Relaxed structures from a DFT study of gaseous BMe2(CH2Ph); name: (benzyl)dimethylborane

They can include metastable forms and fragments. An ion may have rearranged or come apart. Learned potentials proposed many of the starting structures.

The neutral form of BMe2(CH2Ph) (1 B, 9 C and 13 H atoms, singlet), relaxed in ωB97X-D3(BJ):
23
pbc="F F F"
B -0.727 -1.119 -1.296
C -1.707 -1.248 -0.075
H -1.149 -1.641 0.795
H -2.585 -1.888 -0.246
H -2.046 -0.249 0.251
C -0.994 -1.909 -2.632
H -1.142 -2.983 -2.422
H -1.954 -1.567 -3.06
H -0.218 -1.805 -3.406
C 1.451 -0.013 1.16
C 1.589 0.656 2.378
C 1.026 1.922 2.551
C 0.325 2.509 1.495
C 0.192 1.835 0.28
C 0.751 0.564 0.092
C 0.554 -0.187 -1.2
H 1.899 -1.005 1.035
H 2.142 0.187 3.196
H 1.134 2.449 3.502
H -0.119 3.501 1.617
H -0.358 2.306 -0.542
H 0.508 0.513 -2.055
H 1.429 -0.828 -1.416

The cation of BMe2(CH2Ph) (1 B, 9 C and 13 H atoms, charge +1, doublet), relaxed in ωB97X-D3(BJ):
23
pbc="F F F"
B -0.743 -1.111 -1.255
C -1.682 -1.192 -0.014
H -1.125 -1.597 0.851
H -2.564 -1.827 -0.177
H -2.025 -0.19 0.3
C -0.955 -1.88 -2.59
H -1.095 -2.954 -2.37
H -1.92 -1.552 -3.021
H -0.175 -1.769 -3.355
C 1.477 -0.054 1.135
C 1.587 0.595 2.339
C 0.983 1.868 2.508
C 0.267 2.485 1.449
C 0.152 1.842 0.242
C 0.766 0.555 0.039
C 0.617 -0.141 -1.215
H 1.936 -1.035 0.983
H 2.135 0.142 3.168
H 1.068 2.381 3.47
H -0.188 3.466 1.604
H -0.396 2.3 -0.586
H 0.454 0.526 -2.078
H 1.427 -0.858 -1.426

The anion of BMe2(CH2Ph) (1 B, 9 C and 13 H atoms, charge -1, doublet), relaxed in ωB97X-D3(BJ):
23
pbc="F F F"
B 0.591 -0.875 -0.944
C 2.161 -0.955 -0.577
H 2.638 0.044 -0.56
H 2.371 -1.431 0.397
H 2.699 -1.547 -1.345
C 0.258 -0.273 -2.403
H 0.782 -0.861 -3.183
H 0.604 0.773 -2.512
H -0.815 -0.288 -2.661
C -1.547 0.592 0.007
C -1.772 1.766 0.693
C -1.02 2.106 1.85
C -0.073 1.157 2.323
C 0.164 -0.021 1.648
C -0.487 -0.335 0.383
C -0.458 -1.758 -0.179
H -2.16 0.356 -0.869
H -2.56 2.445 0.343
H -1.205 3.039 2.392
H 0.473 1.358 3.253
H 0.887 -0.736 2.054
H -1.401 -2.049 -0.665
H -0.127 -2.506 0.556

The neutral form of BMe(CH2Ph) (1 B, 8 C and 10 H atoms, doublet), relaxed in ωB97X-D3(BJ):
19
pbc="F F F"
B 1.107 -1.538 1.693
C 2.33 -1.111 0.84
H 2.137 -1.243 -0.24
H 3.289 -1.579 1.106
H 2.432 -0.017 0.987
C -0.749 1.135 0.654
C -0.901 2.099 -0.344
C -0.954 1.718 -1.686
C -0.857 0.365 -2.019
C -0.704 -0.595 -1.018
C -0.648 -0.226 0.333
C -0.411 -1.256 1.415
H -0.711 1.443 1.704
H -0.981 3.155 -0.071
H -1.075 2.471 -2.469
H -0.903 0.054 -3.067
H -0.632 -1.654 -1.289
H -0.932 -0.986 2.348
H -0.836 -2.235 1.122

The cation of BMe(CH2Ph) (1 B, 8 C and 10 H atoms, charge +1, singlet), relaxed in ωB97X-D3(BJ):
19
pbc="F F F"
B 0.151 -1.502 0.527
C 1.644 -1.742 0.536
H 2.234 -0.889 0.171
H 1.871 -2.635 -0.074
H 1.959 -1.99 1.566
C -0.553 0.883 1.013
C -0.008 2.078 0.551
C 0.198 2.265 -0.82
C -0.139 1.264 -1.739
C -0.684 0.066 -1.289
C -0.913 -0.131 0.094
C -1.332 -1.524 0.614
H -0.71 0.726 2.085
H 0.254 2.867 1.26
H 0.63 3.203 -1.178
H 0.022 1.423 -2.808
H -0.942 -0.725 -2
H -1.796 -1.512 1.607
H -1.887 -2.126 -0.115

The anion of BMe(CH2Ph) (1 B, 8 C and 10 H atoms, charge -1, singlet), relaxed in ωB97X-D3(BJ):
19
pbc="F F F"
B 1.689 -1.269 0.996
C 3.201 -0.963 1.439
H 3.325 -0.034 2.046
H 3.741 -1.783 1.938
H 3.727 -0.78 0.475
C -1.383 -0.647 0.241
C -2.588 -0.573 -0.457
C -2.762 0.369 -1.48
C -1.709 1.232 -1.789
C -0.508 1.16 -1.074
C -0.319 0.228 -0.043
C 0.973 0.15 0.729
H -1.219 -1.411 1.007
H -3.399 -1.267 -0.212
H -3.705 0.421 -2.034
H -1.821 1.968 -2.593
H 0.312 1.844 -1.322
H 1.679 0.922 0.346
H 0.766 0.435 1.785
